Relaxed structures from a DFT study of C on S's site in WS2 (P63/mmc); 2H polytype, at the measured lattice

They can include metastable forms, forms that only their symmetry keeps from distorting, and reference structures, such as a clean host or a free molecule. Many lattices were held, and may come from another functional. Learned potentials proposed many of the starting structures, and made any amorphous part.

A supercell with the defect (1 C, 47 S and 24 W atoms, charge -1, net moment 1 μB), relaxed in r2SCAN:
72
Lattice="-9.459 5.4612 0 -9.459 -5.4612 0 3.153 0 12.323" pbc="T T T"
S -6.305 3.635 1.403
S -7.881 -4.55 1.525
S -12.604 -1.834 1.525
S -9.458 -1.829 1.537
S -6.305 -1.819 1.534
S -3.151 -1.829 1.538
S -14.187 0.911 1.526
S -11.041 0.899 1.535
S -7.889 0.901 1.525
S -4.719 0.901 1.525
S -1.569 0.9 1.535
S -9.464 3.628 1.525
W -9.452 -3.65 3.099
W -6.304 -3.646 3.089
W -14.237 -0.948 3.065
W -11.037 -0.922 3.097
W -7.881 -0.913 3.095
W -4.726 -0.913 3.095
W -1.571 -0.922 3.098
W -12.614 1.81 3.099
W -9.461 1.81 3.092
W -3.147 1.81 3.093
W -6.303 1.872 3.061
W -7.829 4.513 3.066
C -6.304 3.633 4.106
S -7.86 -4.592 4.648
S -12.65 -1.826 4.649
S -14.208 0.868 4.648
S -7.859 0.939 4.647
S -4.75 0.939 4.648
S -9.418 3.634 4.649
S -9.456 -1.826 4.665
S -6.305 -1.824 4.656
S -3.153 -1.826 4.664
S -11.038 0.901 4.659
S -1.571 0.901 4.659
S -9.463 -3.634 7.667
S -6.311 -3.635 7.667
S -14.199 -0.906 7.665
S -11.042 -0.904 7.668
S -7.887 -0.903 7.668
S -4.735 -0.903 7.668
S -1.581 -0.904 7.667
S -12.618 1.827 7.668
S -9.463 1.828 7.667
S -6.312 1.833 7.665
S -3.16 1.828 7.666
S -7.883 4.556 7.665
W -7.888 -4.545 9.232
W -12.62 -1.812 9.232
W -9.465 -1.812 9.232
W -6.312 -1.813 9.233
W -3.159 -1.812 9.233
W -14.195 0.917 9.231
W -11.041 0.919 9.231
W -7.887 0.919 9.232
W -4.737 0.919 9.231
W -1.583 0.918 9.231
W -9.463 3.649 9.232
W -6.312 3.649 9.236
S -9.464 -3.634 10.797
S -6.311 -3.634 10.798
S -14.194 -0.901 10.798
S -11.04 -0.902 10.796
S -7.887 -0.902 10.798
S -4.735 -0.902 10.798
S -1.581 -0.902 10.797
S -12.617 1.828 10.797
S -9.464 1.828 10.797
S -6.311 1.827 10.799
S -3.159 1.826 10.796
S -7.889 4.559 10.8

A supercell with the defect (1 C, 47 S and 24 W atoms, charge -1, net moment 1 μB), relaxed in HSE06:
72
Lattice="-9.459 5.4612 0 -9.459 -5.4612 0 3.153 0 12.323" pbc="T T T"
S -6.305 3.635 1.416
S -7.881 -4.55 1.537
S -12.604 -1.834 1.537
S -9.458 -1.828 1.55
S -6.304 -1.818 1.546
S -14.187 0.911 1.537
S -11.041 0.9 1.547
S -7.89 0.901 1.537
S -4.718 0.901 1.537
S -1.569 0.9 1.547
S -9.464 3.628 1.537
S -3.151 -1.828 1.55
W -9.453 -3.65 3.099
W -6.304 -3.645 3.089
W -14.236 -0.947 3.063
W -11.037 -0.921 3.097
W -7.88 -0.912 3.095
W -4.727 -0.912 3.095
W -1.571 -0.921 3.098
W -12.614 1.81 3.098
W -9.461 1.81 3.092
W -3.147 1.811 3.093
W -6.304 1.871 3.059
W -7.83 4.514 3.063
C -6.304 3.633 4.097
S -7.861 -4.592 4.636
S -12.65 -1.826 4.637
S -6.305 -1.824 4.644
S -14.208 0.869 4.636
S -11.037 0.901 4.647
S -7.859 0.939 4.635
S -4.75 0.939 4.635
S -1.571 0.901 4.647
S -9.418 3.635 4.637
S -9.456 -1.826 4.652
S -3.153 -1.826 4.652
S -9.463 -3.634 7.68
S -6.311 -3.635 7.679
S -14.198 -0.906 7.678
S -11.042 -0.904 7.68
S -7.887 -0.903 7.68
S -4.735 -0.903 7.68
S -1.581 -0.904 7.68
S -12.618 1.827 7.68
S -9.463 1.828 7.679
S -6.311 1.832 7.678
S -3.16 1.828 7.679
S -7.884 4.556 7.678
W -7.888 -4.545 9.232
W -12.619 -1.812 9.233
W -9.465 -1.813 9.232
W -6.312 -1.814 9.233
W -3.159 -1.813 9.233
W -14.195 0.917 9.232
W -11.041 0.918 9.232
W -7.887 0.919 9.232
W -4.737 0.919 9.231
W -1.583 0.918 9.231
W -9.463 3.649 9.232
W -6.312 3.648 9.236
S -9.464 -3.634 10.785
S -6.311 -3.634 10.786
S -14.194 -0.902 10.786
S -11.04 -0.902 10.784
S -7.887 -0.903 10.786
S -4.735 -0.903 10.786
S -1.581 -0.903 10.785
S -12.617 1.827 10.785
S -9.464 1.828 10.785
S -6.311 1.827 10.787
S -3.159 1.826 10.784
S -7.888 4.559 10.787

A supercell with the defect (1 C, 47 S and 24 W atoms, charge -1, net moment 1 μB), relaxed in PBEsol:
72
Lattice="-9.459 5.4612 0 -9.459 -5.4612 0 3.153 0 12.323" pbc="T T T"
S -6.303 3.632 1.395
S -7.88 -4.554 1.526
S -12.604 -1.837 1.526
S -9.457 -1.832 1.536
S -6.303 -1.821 1.533
S -3.149 -1.832 1.536
S -14.186 0.907 1.526
S -11.04 0.896 1.534
S -7.888 0.899 1.526
S -4.717 0.899 1.525
S -1.568 0.897 1.535
S -9.462 3.625 1.526
W -9.451 -3.652 3.099
W -6.302 -3.646 3.089
W -14.237 -0.952 3.066
W -11.034 -0.926 3.097
W -7.881 -0.916 3.094
W -4.724 -0.916 3.094
W -1.571 -0.925 3.098
W -12.613 1.809 3.099
W -9.461 1.806 3.093
W -3.144 1.807 3.094
W -6.302 1.871 3.061
W -7.826 4.51 3.067
C -6.303 3.63 4.097
S -7.861 -4.592 4.648
S -12.646 -1.828 4.649
S -14.205 0.868 4.648
S -7.859 0.934 4.646
S -4.748 0.933 4.646
S -9.42 3.632 4.648
S -9.454 -1.828 4.666
S -6.304 -1.825 4.656
S -3.153 -1.829 4.665
S -11.038 0.897 4.66
S -1.569 0.898 4.66
S -9.464 -3.632 7.666
S -6.312 -3.633 7.666
S -14.199 -0.903 7.667
S -11.043 -0.901 7.666
S -7.889 -0.9 7.667
S -4.736 -0.9 7.667
S -1.582 -0.901 7.666
S -12.619 1.83 7.667
S -9.463 1.831 7.666
S -6.313 1.835 7.666
S -3.162 1.832 7.665
S -7.884 4.559 7.667
W -7.889 -4.541 9.233
W -12.62 -1.809 9.234
W -9.466 -1.81 9.232
W -6.313 -1.811 9.232
W -3.16 -1.809 9.232
W -14.196 0.92 9.232
W -11.042 0.921 9.231
W -7.888 0.922 9.232
W -4.738 0.922 9.232
W -1.585 0.922 9.23
W -9.465 3.652 9.232
W -6.313 3.651 9.238
S -9.466 -3.631 10.798
S -6.312 -3.631 10.799
S -14.194 -0.899 10.801
S -11.041 -0.899 10.798
S -7.889 -0.9 10.798
S -4.736 -0.9 10.798
S -1.583 -0.899 10.798
S -12.618 1.83 10.798
S -9.465 1.83 10.798
S -6.312 1.829 10.802
S -3.159 1.829 10.798
S -7.89 4.562 10.801

A supercell with the defect (1 C, 47 S and 24 W atoms, charge -1, net moment 1 μB), relaxed in RPBE:
72
Lattice="-9.459 5.4612 0 -9.459 -5.4612 0 3.153 0 12.323" pbc="T T T"
S -6.304 3.632 1.386
S -7.881 -4.553 1.509
S -12.604 -1.836 1.51
S -9.458 -1.831 1.52
S -6.304 -1.821 1.517
S -3.15 -1.831 1.521
S -14.187 0.908 1.51
S -11.041 0.897 1.518
S -7.889 0.899 1.509
S -4.719 0.899 1.509
S -1.568 0.897 1.519
S -9.463 3.625 1.51
W -9.451 -3.652 3.1
W -6.303 -3.647 3.089
W -14.237 -0.951 3.068
W -11.036 -0.926 3.098
W -7.881 -0.915 3.096
W -4.725 -0.915 3.096
W -1.571 -0.925 3.099
W -12.614 1.808 3.099
W -9.461 1.807 3.093
W -3.146 1.807 3.094
W -6.303 1.87 3.064
W -7.829 4.511 3.068
C -6.304 3.63 4.118
S -7.861 -4.593 4.666
S -12.649 -1.828 4.667
S -9.456 -1.828 4.682
S -6.304 -1.825 4.673
S -3.153 -1.828 4.682
S -14.207 0.868 4.666
S -11.038 0.898 4.676
S -7.859 0.936 4.664
S -4.749 0.935 4.665
S -1.57 0.898 4.677
S -9.419 3.632 4.666
S -6.312 -3.633 7.65
S -14.199 -0.904 7.646
S -9.463 1.83 7.649
S -6.312 1.836 7.646
S -3.16 1.831 7.648
S -7.883 4.558 7.647
S -9.463 -3.632 7.65
S -11.042 -0.901 7.65
S -7.887 -0.9 7.651
S -4.735 -0.901 7.651
S -1.581 -0.902 7.65
S -12.618 1.83 7.651
W -7.888 -4.542 9.231
W -12.62 -1.809 9.231
W -9.465 -1.81 9.232
W -6.312 -1.811 9.232
W -3.159 -1.81 9.232
W -14.195 0.919 9.231
W -11.041 0.921 9.231
W -7.887 0.922 9.231
W -4.737 0.922 9.23
W -1.583 0.921 9.23
W -9.463 3.652 9.231
W -6.312 3.651 9.234
S -9.464 -3.631 10.814
S -6.311 -3.632 10.815
S -14.195 -0.899 10.815
S -11.04 -0.9 10.813
S -7.888 -0.9 10.814
S -4.735 -0.9 10.814
S -1.581 -0.9 10.814
S -12.618 1.83 10.814
S -9.464 1.83 10.814
S -6.311 1.829 10.816
S -3.159 1.829 10.812
S -7.888 4.561 10.816
